Simulation summary

Zn4NiRh2 in I4/mmm; DFT-HSE06; electronic DOS in a window of about ±0.4 eV centered on the Fermi energy: 0.154 states/eV per atom
Ga9ZnMg2 in P4/mmm; MS-B86bl; electronic DOS in a window of about ±0.4 eV centered on the Fermi energy: 0.351 states/eV per atom
gupeiite (triiron silicide), vanadium dopant on a Si site, 1-in-8 replacement; r2SCAN+rVV10 (remark: doubtful); electronic DOS in a window of about ±0.4 eV centered on the Fermi energy: 0.732 states/eV per atom; degree of spin polarisation around E_F: -39.20 %; net spin magnetisation per cell: 51.06 Bohr magnetons; largest atomic spin magnetic moment: 2.724 Bohr magnetons
MoCs2Br6 in Fm-3m, neutral Cs-site vacancy, cell size N_atoms = 36; DFT-PBEsol; electronic DOS in a window of about ±0.4 eV centered on the Fermi energy: 0.436 states/eV per atom; degree of spin polarisation around E_F: 97.84 %; net spin magnetisation per cell: 7 Bohr magnetons; largest atomic spin magnetic moment: 1.334 Bohr magnetons
Zn2Pt2La in P4/mmm, neutral interstitial Zn, cell size N_atoms = 30; SOGGA; electronic DOS in a window of about ±0.4 eV centered on the Fermi energy: 0.480 states/eV per atom
NiAg2Ba2O2Se2 in I4/mmm; DFT-HSE06; electronic DOS in a window of about ±0.4 eV centered on the Fermi energy: 0.001 states/eV per atom; largest atomic spin magnetic moment: 1.747 Bohr magnetons
ZnAu4Mg2Ba in R-3m, Al dopant on a Mg site, doped with 25% aluminum; vdW-DF3-opt2; electronic DOS in a window of about ±0.4 eV centered on the Fermi energy: 0.392 states/eV per atom
CuAu-I-type MnPt, W dopant on a Pt site, 1-in-16 replacement; DFT-r2SCAN (remark: doubtful: the run may have ended in a false, metastable or unconverged electronic or spin state); electronic DOS in a window of about ±0.4 eV centered on the Fermi energy: 0.463 states/eV per atom; largest atomic spin magnetic moment: 4.003 Bohr magnetons
Cu3Au-type SnNi3, Lu dopant on a Sn site, 1-in-8 replacement; DFT-r2SCAN; electronic DOS in a window of about ±0.4 eV centered on the Fermi energy: 0.814 states/eV per atom
Y2Mg3 in P4/mmm, neutral Y-site vacancy (8-fold site), cell size N_atoms = 40; OFR2; electronic DOS in a window of about ±0.4 eV centered on the Fermi energy: 0.858 states/eV per atom
Nb2PdS6 in C2/m, Mo dopant on a Nb site, 1-in-6 replacement; rVV10; electronic DOS in a window of about ±0.4 eV centered on the Fermi energy: 0.217 states/eV per atom
CuNi2Nb in Pmmn; vdW-DF3-opt2; electronic DOS in a window of about ±0.4 eV centered on the Fermi energy: 0.649 states/eV per atom
Al2Pt7CaBa2 in R-3m; r2SCAN+rVV10; electronic DOS in a window of about ±0.4 eV centered on the Fermi energy: 0.360 states/eV per atom
Ni7RhYMg3 in Cm; DFT-r2SCAN; electronic DOS in a window of about ±0.4 eV centered on the Fermi energy: 0.888 states/eV per atom
In4Ni4Co4Zr3Hf in P-43m; HSE12s; electronic DOS in a window of about ±0.4 eV centered on the Fermi energy: 0.234 states/eV per atom; degree of spin polarisation around E_F: 15.65 %; largest atomic spin magnetic moment: 1.875 Bohr magnetons; alloy formation enthalpy from the F-43m parent compounds HfCoNiIn and ZrCoNiIn: 0.182 meV atom⁻¹
Al3LaSi in I4mm, neutral Al-site vacancy (4-fold site), cell size N_atoms = 25; r2SCAN+rVV10; electronic DOS in a window of about ±0.4 eV centered on the Fermi energy: 0.440 states/eV per atom
Sr2Pd in Pnma; DFT-HSE06; electronic DOS in a window of about ±0.4 eV centered on the Fermi energy: 0.460 states/eV per atom
MoWGeSi3 in P4mm; optB88-vdW; electronic DOS in a window of about ±0.4 eV centered on the Fermi energy: 0.155 states/eV per atom
Pt5CaSb in P-1, Sn dopant on a Sb site, 1-in-6 replacement; DFT-HSE06 (remark: doubtful: the cells may differ in a second way, such as a distortion that only some of them made, so their differences needn't come from the stated change); electronic DOS in a window of about ±0.4 eV centered on the Fermi energy: 0.476 states/eV per atom
Hf5Si3 in P6_3/mcm, W dopant on a Si site, 1-in-12 replacement; optB88-vdW; electronic DOS in a window of about ±0.4 eV centered on the Fermi energy: 0.564 states/eV per atom
Ta2CrMn3 in R-3m; DFT-PBEsol; electronic DOS in a window of about ±0.4 eV centered on the Fermi energy: 1.248 states/eV per atom; degree of spin polarisation around E_F: 8.41 %; Voigt–Reuss–Hill shear modulus: 91.20 GPa; polycrystalline Young's modulus (Hill): 243.8 GPa; C11: 379.0 GPa; C12: 182.3 GPa
Cr2La3N6 in I4/mmm; OFR2; electronic DOS in a window of about ±0.4 eV centered on the Fermi energy: 0.495 states/eV per atom; degree of spin polarisation around E_F: 61.47 %
RhFeCr2N in P4/mmm, neutral Fe-site vacancy, cell size N_atoms = 30; BEEF-vdW (remark: doubtful); electronic DOS in a window of about ±0.4 eV centered on the Fermi energy: 1.240 states/eV per atom; degree of spin polarisation around E_F: 7.45 %; net spin magnetisation per cell: 5.151 Bohr magnetons; largest atomic spin magnetic moment: 1.307 Bohr magnetons
Al4CuIr3La2 in C222; DFT-r2SCAN; electronic DOS in a window of about ±0.4 eV centered on the Fermi energy: 0.644 states/eV per atom